We ran DFT (r2SCAN) on Zn5Mg3S7Se (space group #156) and found that its lattice constant a is 3.905 Å, its lattice constant c is 25.57 Å, its density is 3.458 g/cm³ and its mean distance to the nearest neighbour is 2.368 Å.

We ran DFT (PBEsol) on TiNbSi4 (space group #38) and found that its longitudinal speed of sound in a polycrystal is 7.690 km/s, its transverse speed of sound in a polycrystal is 4.556 km/s and its elastic Debye temperature is 619.3 K.

When AgK2PO4 (space group #121) is calculated with v2-sregTM, the hole mass (harmonic mean over directions) is 1.768 m_e.

We ran MACE-MPA-0 (machine-learned potential) on In2Hf2N (space group #166) and found that its lowest optical phonon at the zone centre (negative if imaginary) is 51.90 cm⁻¹.

We ran r2SCAN+SOC on Cu3AgRh2 (space group #123) and found that its theoretical band gap is 0.0 eV.

When AlIn4As3Sb2 (space group #160) is calculated with DFT (PBEsol) (remark: without LO-TO splitting), the highest zone-center phonon is 306 cm-1.

When La2AsTe (space group #123) is calculated with hybrid DFT (HSE06), the elastic Debye temperature is 253.8 K.

We ran DFT (LDA) on PdNiV4 (space group #65) (+1.5% biaxial strain in the (001) plane) and found that its density of states within about 0.2 eV of the Fermi level is 1.082 states/eV per atom.

When NbTaIn2O8 (space group #3) is calculated with DFT (PBEsol), the bulk modulus is 177 GPa.

We ran DFT (PBEsol) on AuAg2Sn (space group P4/mmm) and found that its bulk modulus is 111 GPa.

When NbTiSe4 (space group #10) (+2% biaxial strain in the (001) plane) is calculated with r2SCAN+D3(BJ) (remark: without LO-TO splitting), the highest zone-center phonon is 303 cm-1.

When Mg2Hg2S3Te (space group Cmmm) is calculated with hybrid DFT (HSE06), the theoretical band gap is 0.0 eV.

We ran hybrid DFT (HSE06) on W2Ti (space group #227) and found that its theoretical band gap is 0.0 eV.

We ran DFT (r2SCAN) on CdMgSrAs2O8 (space group #146) (remark: doubtful: the cell and its end members may not have kept one structure) and found that its energy of mixing from SrMg2As2O8 and SrCd2As2O8 in the R-3 structure is 21.88 meV/atom.

We ran DFT (r2SCAN) on AlZr5 (space group #65) and found that its density is 6.121 g/cm³, its mean distance to the nearest neighbour is 3.100 Å, its lattice constant a is 4.421 Å, its lattice constant b is 13.45 Å, its lattice constant c is 4.408 Å and its mean distance from the Al site to its 12 nearest neighbours is 3.109 Å.

We ran PET-OMat-S (machine-learned potential) on MoNbGe4 (space group #12) and found that its shear modulus (Hill average) is 108.4 GPa, its Young's modulus (Hill average) is 258.5 GPa, its Poisson's ratio (Hill average) is 0.192, its longitudinal speed of sound in a polycrystal is 5.857 km/s, its transverse speed of sound in a polycrystal is 3.615 km/s and its elastic Debye temperature is 471.2 K.